monolayer MoSSe stacked on monolayer PdSe2 | r2SCAN+rVV10 with HSE06 band edges | barrier height for electrons going from the bottom layer to the top layer 0.049 eV